DFT (r2SCAN) gives an O atom (bonded to 3 In and 1 Ga; 3.52 Å from the defect) at an O vacancy (charge 0; the missing O was bonded to 4 In; nearest metals In at 2.0 Å, In at 2.1 Å, In at 2.5 Å, In at 2.5 Å and Ga at 3.5 Å) in low-density amorphous structure of InGaZnO₄ at 5.53 grams per cubic centimetre (remark: such values missed their lab check; a learned potential made the glass) a quadrupole coupling C_Q of ¹⁷O of -1.96 MHz and a field-gradient asymmetry η of 0.70.

HSE06 on r2SCAN geometries predicts that an O atom (bonded to 1 Ga and 2 Zn at 1.78 to 1.95 Å) in amorphous Ga-Zn oxide (Ga:Zn = 1:5) (defect-free, quenched sample 1) (remark: such values missed their lab check; a learned potential made the glass) has a quadrupole coupling C_Q of ¹⁷O of 4.51 MHz.

DFT (r2SCAN) predicts that an O atom (bonded to 1 In, 1 Ga and 1 Zn; 3.99 Å from the defect) at interstitial H (charge -1; as a hydroxyl; nearest metals Zn at 2.3 Å, Zn at 2.4 Å, Ga at 2.5 Å, Ga at 2.6 Å and In at 2.6 Å) in amorphous InGaZnO_x (In/Ga/Zn molar ratio 3/1/1) (remark: such values missed their lab check; a learned potential made the glass; it may ionize in a larger cell; metals trap two of the electrons, and in HSE06 such forms are almost never as stable as charge +1) has a quadrupole coupling C_Q of ¹⁷O of 5.06 MHz and a field-gradient asymmetry η of 0.59.

LAK on r2SCAN geometries predicts that an O atom (bonded to 3 In; 2.85 Å from the defect) at an O vacancy holding two H (charge +2; as one H on metal and a hydroxyl; the missing O was bonded to 1 In and 2 Ga; nearest metals Ga at 1.7 Å, Ga at 2.2 Å, In at 2.4 Å, In at 3.2 Å and Ga at 3.4 Å) in In-Ga-O in the amorphous phase (In:Ga at. ratio 3:1) (remark: such values missed their lab check; a learned potential made the glass; includes a lasting rearrangement of the glass) has a quadrupole coupling C_Q of ¹⁷O of 5.02 MHz.

r2SCAN with semicore states gives an O atom (bonded to 1 In, 1 Ga and 2 Zn at 1.88 to 2.28 Å) in amorphous In-Ga-Zn oxide (In:Ga:Zn = 1:1:2) (defect-free, quenched sample 2) (remark: such values missed their lab check; a learned potential made the glass) a quadrupole coupling C_Q of ¹⁷O of -3.69 MHz.

LAK on r2SCAN geometries gives an O atom (bonded to 2 In and 1 Zn at 1.89 to 2.07 Å) in amorphous InGaZnO_x (In/Ga/Zn molar ratio 2/2/1) (quenched, defect-free, sample ID 2) (remark: such values missed their lab check; a learned potential made the glass) a quadrupole coupling C_Q of ¹⁷O of 5.49 MHz.

LAK on r2SCAN geometries predicts that an O atom (bonded to 3 In and 1 Zn; 3.20 Å from the defect) at an O vacancy (charge +2; the missing O was bonded to 1 In and 2 Zn; nearest metals Zn at 2.2 Å, In at 2.6 Å, Zn at 2.9 Å, Zn at 3.2 Å and In at 3.2 Å) in amorphous InGaZnO_x (In/Ga/Zn molar ratio 3/1/2) (remark: such values missed their lab check; a learned potential made the glass) has a quadrupole coupling C_Q of ¹⁷O of 2.76 MHz.

LAK on r2SCAN geometries predicts that an O atom (bonded to 1 In, 1 Ga and 2 Zn; 3.99 Å from the defect) at interstitial H (charge -1; as a hydroxyl; nearest metals Ga at 2.5 Å, In at 2.5 Å, In at 2.6 Å, In at 2.7 Å and Zn at 2.8 Å) in amorphous InGaZnO_x (In/Ga/Zn molar ratio 1/1/4) (remark: such values missed their lab check; a learned potential made the glass; it may ionize in a larger cell; metals trap two of the electrons, and in HSE06 such forms are almost never as stable as charge +1; includes a lasting rearrangement of the glass) has a quadrupole coupling C_Q of ¹⁷O of 1.89 MHz.

HSE06 on r2SCAN geometries predicts that an O atom (bonded to 2 Ga and 1 Zn; 3.44 Å from the defect) at interstitial H (charge -1; as H on metal; nearest metals Ga at 1.5 Å, Zn at 2.6 Å, Ga at 3.0 Å, Ga at 3.0 Å and Ga at 3.1 Å) in amorphous In-Ga-Zn oxide (In:Ga:Zn = 1:3:2) (remark: such values missed their lab check; a learned potential made the glass; usually not the lowest form at this charge) has a quadrupole coupling C_Q of ¹⁷O of 5.00 MHz.

LAK on r2SCAN geometries gives an O atom (bonded to 2 In, 1 Ga and 1 Zn; to 3 In and 1 Ga without the defect; 3.70 Å from the defect) at an O vacancy holding one H (charge -1; as H on metal; the missing O was bonded to 3 In and 1 Zn; nearest metals In at 2.0 Å, In at 2.1 Å, Zn at 2.3 Å, In at 2.5 Å and Zn at 3.3 Å) in amorphous In-Ga-Zn oxide (In:Ga:Zn = 2:1:1) (remark: such values missed their lab check; a learned potential made the glass; it may ionize in a larger cell; metals trap two of the electrons, and in HSE06 such forms are almost never as stable as charge +1; includes a lasting rearrangement of the glass) a quadrupole coupling C_Q of ¹⁷O of 2.12 MHz.

DFT (r2SCAN) predicts that an O atom (bonded to 3 Ga at 1.82 to 1.90 Å) in Ga₂O₃ with an amorphous structure (quenched, defect-free, sample ID 2) (remark: such values missed their lab check; a learned potential made the glass) has a quadrupole coupling C_Q of ¹⁷O of 5.22 MHz and a field-gradient asymmetry η of 0.25.

LAK on r2SCAN geometries predicts that an O atom (bonded to 3 In and 1 Zn; 3.29 Å from the defect) at an O vacancy holding one H (charge -1; as H on metal; the missing O was bonded to 3 In and 1 Zn; nearest metals Zn at 1.8 Å, In at 1.8 Å, In at 2.2 Å, Zn at 2.9 Å and In at 3.2 Å) in In-Zn-O in the amorphous phase (In:Zn at. ratio 2:1) (remark: such values missed their lab check; a learned potential made the glass; it may ionize in a larger cell; metals trap two of the electrons, and in HSE06 such forms are almost never as stable as charge +1) has a quadrupole coupling C_Q of ¹⁷O of -1.03 MHz.